We ran DFT-r2SCAN on MgZnTi2O6 in P-1 (remark: the crystal is unstable) and found that its driving force (−ΔE) for reaction with solid Si is 2.51 eV per Si atom.